{"compound": "monoclinic AlBN2", "space_group": "C2/m", "method": "DFT (LDA)", "calculated minimum direct band gap [eV]": 3.139}